Calculated properties

1. MgVO3 (space group #63): r²SCAN formation enthalpy -2.8 eV/atom